{"compound": "Pb2HgCrO6", "space_group": "P-1, triclinic", "method": "r2SCAN+rVV10", "elastic constant (C45) [GPa]": 2.0, "elastic constant (C46) [GPa]": 1.4, "elastic constant (C56) [GPa]": -0.3}
{"compound": "Hf5MnRh4", "space_group": "P4/mmm, tetragonal", "method": "r²SCAN", "elastic constant (C11) [GPa]": 254, "elastic constant (C12) [GPa]": 165, "elastic constant (C13) [GPa]": 137, "elastic constant (C33) [GPa]": 295, "elastic constant (C44) [GPa]": 59.1, "elastic constant (C66) [GPa]": 66.1}
{"compound": "YbCl2", "space_group": "Pbca, orthorhombic", "method": "r²SCAN", "elastic constant (C44) [GPa]": 21.7, "elastic constant (C55) [GPa]": 16.9, "elastic constant (C66) [GPa]": 15.6}
{"compound": "Re3Se4Cl", "space_group": "P-1, triclinic", "method": "r2SCAN+rVV10", "elastic constant (C24) [GPa]": -0.8, "elastic constant (C25) [GPa]": -0.2, "elastic constant (C26) [GPa]": 0.5, "elastic constant (C34) [GPa]": 5.5, "elastic constant (C35) [GPa]": 3.2, "elastic constant (C36) [GPa]": -4.4}
{"compound": "Rb2NaAlCl6", "space_group": "Fm-3m, cubic", "method": "r2SCAN+rVV10", "elastic constant (C11) [GPa]": 56.3, "elastic constant (C12) [GPa]": 14.7, "elastic constant (C44) [GPa]": 14.8}
{"compound": "Pt(NH3)2Cl2", "space_group": "P-1, triclinic", "method": "r2SCAN+rVV10", "elastic constant (C44) [GPa]": 5.5, "elastic constant (C55) [GPa]": 4.6, "elastic constant (C66) [GPa]": 7.7, "elastic constant (C14) [GPa]": -0.8, "elastic constant (C15) [GPa]": -0.4, "elastic constant (C16) [GPa]": -2.9}
{"compound": "Ba2AgPtO6", "space_group": "I4/m, tetragonal", "method": "r²SCAN", "elastic constant (C16) [GPa]": -3.0}
{"compound": "NdAuSb", "space_group": "P63/mmc, hexagonal", "method": "r²SCAN", "elastic constant (C11) [GPa]": 138, "elastic constant (C12) [GPa]": 75.4, "elastic constant (C13) [GPa]": 45.7, "elastic constant (C33) [GPa]": 94.7, "elastic constant (C44) [GPa]": 48.4}
{"compound": "BaMg3", "space_group": "Cmcm, orthorhombic", "method": "r²SCAN", "elastic constant (C44) [GPa]": 5.0, "elastic constant (C55) [GPa]": 20.5, "elastic constant (C66) [GPa]": 9.1}
{"compound": "Y6Bi5Te", "space_group": "C2/m, monoclinic", "method": "r2SCAN+rVV10", "elastic constant (C44) [GPa]": 53.0, "elastic constant (C55) [GPa]": 53.0, "elastic constant (C66) [GPa]": 39.4, "elastic constant (C15) [GPa]": -19.3, "elastic constant (C25) [GPa]": 19.0, "elastic constant (C35) [GPa]": -0.1}
{"compound": "Y8MgS4", "space_group": "I4/m, tetragonal", "method": "r2SCAN+rVV10", "elastic constant (C11) [GPa]": 108, "elastic constant (C12) [GPa]": 37.8, "elastic constant (C13) [GPa]": 38.9, "elastic constant (C33) [GPa]": 124, "elastic constant (C44) [GPa]": 47.6, "elastic constant (C66) [GPa]": 32.2}
{"compound": "BaPtSn", "space_group": "C2/m, monoclinic", "method": "r²SCAN", "elastic constant (C46) [GPa]": 5.8}
{"compound": "BaIr4In2Sn4", "space_group": "I-42m, tetragonal", "method": "r²SCAN", "elastic constant (C11) [GPa]": 215, "elastic constant (C12) [GPa]": 51.4, "elastic constant (C13) [GPa]": 83.3, "elastic constant (C33) [GPa]": 241, "elastic constant (C44) [GPa]": 81.0, "elastic constant (C66) [GPa]": 51.5}
{"compound": "LiScP2O7", "space_group": "P21", "method": "r²SCAN", "elastic constant (C11) [GPa]": 120, "elastic constant (C12) [GPa]": 35.3, "elastic constant (C13) [GPa]": 44.3, "elastic constant (C22) [GPa]": 115, "elastic constant (C23) [GPa]": 47.6, "elastic constant (C33) [GPa]": 113}
{"compound": "Cr2TiSe4", "space_group": "Cm, monoclinic", "method": "r²SCAN", "elastic constant (C46) [GPa]": 0.3}
{"compound": "TbPO4", "space_group": "P21/c, monoclinic", "method": "r²SCAN", "elastic constant (C44) [GPa]": 69.5, "elastic constant (C55) [GPa]": 63.5, "elastic constant (C66) [GPa]": 61.6, "elastic constant (C15) [GPa]": 4.9, "elastic constant (C25) [GPa]": -18.5, "elastic constant (C35) [GPa]": -15.1}
{"compound": "Ti4ZnBi", "space_group": "Cmmm", "method": "r²SCAN", "elastic constant (C44) [GPa]": 99.0, "elastic constant (C55) [GPa]": 2.2, "elastic constant (C66) [GPa]": 83.0}
{"compound": "Zr2TaB6", "space_group": "P6/mmm, hexagonal", "method": "r²SCAN", "elastic constant (C11) [GPa]": 587, "elastic constant (C12) [GPa]": 83.9, "elastic constant (C13) [GPa]": 156, "elastic constant (C33) [GPa]": 431, "elastic constant (C44) [GPa]": 252}
{"compound": "LaScMgPt2", "space_group": "I-4m2", "method": "r²SCAN", "elastic constant (C11) [GPa]": 121, "elastic constant (C12) [GPa]": 79.3, "elastic constant (C13) [GPa]": 78.7, "elastic constant (C33) [GPa]": 155, "elastic constant (C44) [GPa]": -0.2, "elastic constant (C66) [GPa]": 30.6}
{"compound": "Y5GeAs4", "space_group": "I4/m, tetragonal", "method": "r²SCAN", "elastic constant (C16) [GPa]": 21.1}
{"compound": "TiReSi", "space_group": "P-62m, hexagonal", "method": "r²SCAN", "elastic constant (C11) [GPa]": 444, "elastic constant (C12) [GPa]": 164, "elastic constant (C13) [GPa]": 147, "elastic constant (C33) [GPa]": 354, "elastic constant (C44) [GPa]": 159}
{"compound": "Bi3InSe6", "space_group": "P21/m, monoclinic", "method": "r2SCAN+rVV10", "elastic constant (C11) [GPa]": 53.6, "elastic constant (C12) [GPa]": 12.8, "elastic constant (C13) [GPa]": 15.6, "elastic constant (C22) [GPa]": 81.8, "elastic constant (C23) [GPa]": 25.7, "elastic constant (C33) [GPa]": 40.2}
{"compound": "ScHf3Fe4", "space_group": "R-3m, rhombohedral", "method": "r²SCAN", "elastic constant (C11) [GPa]": 296, "elastic constant (C12) [GPa]": 101, "elastic constant (C13) [GPa]": 118, "elastic constant (C33) [GPa]": 279, "elastic constant (C44) [GPa]": 114, "elastic constant (C14) [GPa]": 25.1}
{"compound": "C7H6Cl2N2S", "space_group": "P-1", "method": "r2SCAN+rVV10", "elastic constant (C11) [GPa]": 20.6, "elastic constant (C12) [GPa]": 11.5, "elastic constant (C13) [GPa]": 14.2, "elastic constant (C22) [GPa]": 26.9, "elastic constant (C23) [GPa]": 9.0, "elastic constant (C33) [GPa]": 27.6}